Simulation summary

Crystal	Space group	Method	Enthalpy of formation [eV/atom]
Rb2Cr4O13	P21/c	r2SCAN	-1.88
Ba2CePoO6	R-3	r2SCAN	-2.70
C7H4Ag3O5P	P21/c	r2SCAN+rVV10	-0.54
CaMg14ZnO16	Pmmm	r2SCAN	-2.86
Sr3Mn2UO9	P-3m1	r2SCAN+U	-2.91
TlCeS2	R-3m	r2SCAN+rVV10	-1.68
Ag2NiInF8	P2/m	r2SCAN+U	-2.01
Hg3TaSe2F6	C2/m	r2SCAN+rVV10	-2.06
Sc4Ti2Si3N3	C2/c	r2SCAN	-1.37
YTiO3F	C2/m	r2SCAN	-3.75
TlBa2Cu2AmO7	Pmm2	r2SCAN	-1.97
Eu3Mn2CmO8	Amm2	r2SCAN+U	-2.95